formula & symmetry & system & functional & remark & result \\
\hline
Ta4N3 & I4/mmm & interstitial Nb, vacancy-ordered rock-salt structure & DFT (r2SCAN) & - & Bader charge on Nb 1.08 e; magnetic moment on the Nb atom 0 μB; trace of the relaxation volume tensor 21.4 Å3; shortest niobium-nitrogen distance 2.08 Å; shortest niobium-tantalum distance 2.36 Å \\
reaction Ru(acac)2(CO)2* → Ru(acac)(CO)2* + acac* on Al/Ru-terminated RuAl(110) & - & acac: acetylacetonate & harmonic transition-state theory on rev-vdW-DF2 & this method missed its lab check on barriers; DFT didn't follow the whole path & decadic logarithm of the forward rate coefficient in s⁻¹ at 200 °C 6.0; decadic logarithm of the forward rate coefficient in s⁻¹ at 300 °C 7.3; decadic logarithm of the forward rate coefficient in s⁻¹ at 400 °C 8.2; log10 of the reverse reaction rate per site in s⁻¹ at unit coverages and 300 °C -7.1; log10 of the fraction of gas-phase collisions with the surface that lead to reaction at 300 °C 0.0 \\
a shorted capacitor of tetragonal (P4mm) BaTiO3 (001) between Pt(001) electrodes & - & 17 cation planes thick, ending in BaO, fcc Pt strained to fit the film, abrupt single-domain model, with La in place of all the outermost cations at its top interface, polarized away from the top interface, planes counted from the interface that the polarization points away from & r2SCAN+rVV10 & not checked against measurements & avg. cation Bader charge, cation plane no. 1 2.06 e; avg. cation Bader charge, cation plane no. 2 2.29 e; avg. cation Bader charge, cation plane no. 3 1.56 e; avg. cation Bader charge, cation plane no. 4 2.29 e; avg. cation Bader charge, cation plane no. 5 1.56 e; avg. cation Bader charge, cation plane no. 6 2.28 e \\
a-In–Ga–Zn–O with cation ratio In:Ga:Zn = 3:2:1 & - & Ga atom (bonded to 6 O; 3.81 Å from the defect) at an O vacancy holding one H (charge +1; as H on metal; the missing O was bonded to 2 In, 1 Ga and 1 Zn; nearest metals Ga at 1.8 Å, Zn at 2.1 Å, In at 2.2 Å, In at 2.5 Å and In at 3.4 Å) & DFT (r2SCAN) & not checked against measurements; a learned potential made the glass; without the cell's charged background, about 0.2 eV higher per unit of positive charge; with the core hole its sign may differ & initial-state gallium 1s core-electron binding energy minus its mean value in the film without defects -0.12 eV; defect-induced initial-state shift in the Ga 1s binding energy of the same atom 0.00 eV \\
Al3GaP4 & P-43m, No. 215 & Hf_Ga defect, ordered alloy & DFT (r2SCAN) & - & nearest-neighbor Hf-P distance (charge state +1) 2.50 Å; Hf off-site displacement, q = +1 0.02 Å; nearest-neighbor Hf-P distance (charge state 0) 2.50 Å; Hf off-site displacement, q = 0 0.01 Å \\
interstitial hydrogen in amorphous indium tin zinc oxide (In:Sn:Zn = 3:1:2) & - & 145-atom supercell, sample 6, EF at the CBM, referenced to ½H2 & HSE06 (relaxed in HSE06) & a learned potential made the glass; the activation energy is too high, to judge by measurements on In-Ga-Zn oxides & E_f + Em (lowest formation energy, long-range migration barrier), q = +1 0.02 eV \\
extra O atom at an interstitial site near the amorphous HfO2/amorphous InGaZn4O7 interface & - & 0.5 Å from interface 1 in a-InGaZn4O7, bonded to 2 O for q = +2 and to 2 Hf + 1 Zn for q = -2 & HISS & one site in one model; the defect moves or rebonds away from this site; its depth differs with its charge; the same calculation in HSE06 missed its lab check & Fermi level above the amorphous InGaZn4O7 VBM at which charge states +2 and 0 have equal formation energy 1.43 eV \\
ferroelectric lithium tantalate & - & Ce_Li defect & DFT (r2SCAN) & - & number of unpaired electrons in the +3 charge state 0.0; number of unpaired electrons in the +2 charge state 1; number of unpaired electrons in the +1 charge state 0.0; μ_Ce in the PAW sphere at defect charge state q = +2 0.85 μB \\
extra O atom at an interstitial site near the amorphous Al2O3/amorphous SiO2 interface & - & 4.7 Å from interface 1 in a-Al2O3, coordinated by 2 Al and 1 O in the +1 charge state and by 3 Al in the -2 charge state & TASK & one site in one model; includes a wider rearrangement of the stack; the defect moves or rebonds away from this site; not converged with the cell's size; its depth differs with its charge; the same calculation in HSE06 missed its lab check & U_eff = E(q+1) + E(q−1) − 2E(q) at q = -1 -0.70 eV \\
interstitial O in non-crystalline In-Zn oxide of metal ratio In:Zn = 1:5 & - & site adopting a peroxide structure at charge 0, where one O sits 2.16 and 2.21 Å from two In and the other 1.97 and 2.00 Å from two Zn & DFT (r2SCAN) & a learned potential made the glass; not checked against measurements, and a related check on crystals missed; one site in one model; includes a lasting rearrangement of the glass & (0/-2) transition level above the valence band 0.10 eV \\
the aqueous cleavage of the Ge-Ge bond of GeH3-GeH3 (a cluster model of germanium) by water (helped by H3PO4) & - & 3 further explicit waters, etchant at 1 mol/L, direct path with no adduct & PBE0-D3(BJ)/SMD//B3LYP-D4 & this method missed its lab check & ΔG of the reactant complex vs. separated reactants (25 °C) 21.5 kJ/mol; Gibbs free energy of TS1 (Ge–O formation, Ge–Ge cleavage and H transfer) relative to the separated reactants at 25 °C 171.3 kJ/mol; Gibbs free energy change from the separated reactants to the bond-cleaved intermediate bearing a new group on the central atom at 25 °C 165.3 kJ/mol; G(TS2, 2 H transfers) − G(separated reactants) at 25 °C 164.1 kJ/mol; product-complex free energy at 25 °C, referenced to the free reactants 45.9 kJ/mol \\
ZrO2 (Pca2₁) doped with Ce at 6.25% of the cation sublattice & - & ε = +1% (biaxial), (111) film, Zr30Ce2O64 SQS supercell, uniform P reversal, oxygen moving across the cation planes via a Pbcm structure & DFT (r2SCAN) & the same calculation in r2SCAN+rVV10 missed its lab check; real films switch at far lower fields & intrinsic Ec from the steepest slope of the path (forward) 14.5 MV/cm; backward-switching intrinsic Ec, from the steepest gradient of the energy–polarization path 14.6 MV/cm \\
zinc-blende CdTe & F-43m & Tc on Cd's site, net spin 4 μB at charge +1 and 5 μB at charge 0 & r2SCAN + one-dimensional multiphonon theory with HSE06 coupling & the spin is unsure; other routes probably dominate; such values missed their lab check badly, and real capture can be far faster & direct nonradiative multiphonon electron capture cross section at room temperature, initial charge state +1 5.2e-24 cm² \\
methyl-terminated OSG (SiCOH) with Me/Si = 1.0 (Si22C22O33H66 cell) & - & reaction Si-CH3 + CH3OH → Si-OCH3 + CH4 of one molecule with one Si-CH3 bond, attack on Si bonded to 3 O and 1 C, cleaving one 1.84 Å bond to C that carries 3 H and 1 Si, at 111°, 111° and 112° to that bond, site chosen for low TS energy & r2SCAN+rVV10 & this method missed its lab check on reaction energies; the glass is a bond-switching model & ΔGr (byproduct removed to the gas phase, T = 25 °C, pi = 1 bar for every gas) -1.13 eV; ΔGr (byproduct removed to the gas phase, T = 400 °C, pi = 1 bar for every gas) -1.01 eV; ΔGr (byproduct removed to the gas phase, T = 900 °C, pi = 1 bar for every gas) -0.83 eV \\
a-SiO2 terminated by OH at an areal density of 4.1 nm⁻² & - & band of the O-H stretch of hydrogen-bonded OH bonded to Si (the higher in wavenumber of 2 such; one mode per cell) at the reacting site before the step O-H* + SiMe3(NEt2) → O-SiMe2(NEt2)* + CH4, cell covering 1.5 square nanometres & rev-vdW-DF2 & such values missed their lab check in r2SCAN+rVV10; one small patch, and a learned potential made the glass & harmonic normal-mode frequency 3445 cm-1 \\
cuprite cuprous oxide & - & Cl_O–Zn_Cu complex, most stable geometry for each charge state & HSEsol & not checked against measurements & defect relaxation volume for q = 0 5.2 Å3; lowest (most negative or least positive) strain derivative of the formation energy among defect orientations, (001) biaxial tension, q = 0 -17 meV/%; largest (most positive or least negative) strain derivative of the formation energy among defect orientations, (001) biaxial tension, q = 0 -8 meV/%; strain derivative of the defect formation energy for uniaxial stress along [110] (tensile strain positive), charge state 0, minimum over defect orientations -57 meV/%; dE_f/dε for uniaxial stress ∥ [110] (ε > 0 in tension, q = 0, max. over orientations) 47 meV/% \\
F-43m InP containing 6.1×10²⁰ cm⁻³ of Hg_In defects (3.12% of In sites) & - & neutral dopants in a periodic supercell, lattice constants fixed at the undoped r2SCAN+rVV10 values, without SOC & LAK on r2SCAN geometries & the same calculation in HSE06 missed its lab check & computed band gap change of the undoped host at the same hole concentration in a jellium background 0.009 eV; optical gap widening in a charged cell of the undoped host with as many holes and a uniform negative background 0.324 eV; optical effective mass of the undoped host with the same number of holes in a jellium background 0.554 m0; bare plasma frequency ωp of the pristine host at equal hole density in a uniform neutralising background 1.24 eV \\
freestanding (-111)-oriented monoclinic Hf0.5Zr0.5O2 (P21/c) thin film with a thickness of 6 cation layers & - & Hf/Zr alternating plane by plane, clean surfaces, 2 substitutional Lu at Hf sites with 1 O vacancy in a 44 Å² lateral cell, dopants in the second cation layer from the surface & r2SCAN on r2SCAN+rVV10 geometries & not checked against measurements; includes a move of the O vacancy to the surface & E_sol(Lu), bixbyite Lu2O3 consumed, monoclinic HfO2 released 0.214 eV per Lu; doping-induced change in the vacuum level difference (dopant-side surface minus opposite surface) -0.75 eV \\
single Ni adatom on bare CoSi2(111), ending in a Si-Co-Si trilayer & - & - & transition-state theory on r2SCAN+rVV10 & this method missed its lab check on barriers & hopping rate per path in the easiest direction at 25 °C 2.2e-19 s⁻¹; hopping rate per path in the easiest direction at 100 °C 5.4e-13 s⁻¹; hopping rate per path in the easiest direction at 250 °C 1e-05 s⁻¹; hopping rate per path in the easiest direction at 400 °C 0.11 s⁻¹ \\
regular Zn atom (as a self-trapping site) near the interface of amorphous Al2O3 on amorphous InGaZn4O7 & - & 3.5 Å into the amorphous InGaZn4O7 from interface 2, at a site bonded to 4 O, Fermi level at the VBM of amorphous InGaZn4O7 & DFT (r2SCAN) & one site in one model; not checked against measurements & energy to form charge state 0 from the neutral as-built site 0.00 eV \\
SiHCl2–Cl bond-breaking step SiHCl3* → SiHCl2* + Cl* on Si-terminated t-MoSi2(112) with 1.8 C6H6 nm⁻² preadsorbed & - & 1.65 nm² of surface per periodic cell & harmonic transition-state theory on rev-vdW-DF2 & this method missed its lab check on clean surfaces' barriers; an adsorbed state may be short-lived; a lower path may have been missed; the saddle is mainly another motion than the bond's breaking & log10 of the reverse reaction rate per site in s⁻¹ at unit coverages and 300 °C 0.0 \\
H3O⁺-mediated acid hydrolysis of Si(OH)3-F at the silicon–fluorine bond in aqueous media & - & 1 further explicit water, etchant at 1 mol/L, associative path & DLPNO-CCSD(T)/CBS//B3LYP-D4 plus ωB97M-V/SMD solvation & this method missed its lab check; with so few waters the barrier may be far off & ΔG‡(25 °C, largest rise from reactants or any earlier minimum) 117.7 kJ/mol; per-bond log10 TST rate (rate in s⁻¹) for 1 M etchant at T = 25 °C -7.8 \\
CuAu-I AlGaAs2 & - & Nb_Ga defect, ordered alloy & r2SCAN with HSE06 band edges & - & minimum stable charge state 0.00 e \\
V_O in amorphous In-Ga-Zn-O (In:Ga:Zn = 10:1:1 at. ratio) & - & - & HSE06 + transition-state theory with r2SCAN prefactors & a learned potential made the glass; not checked against measurements & standard deviation across samples of the Arrhenius activation energy of defect diffusion, charge state +2, 100 to 400 °C 0.25 eV \\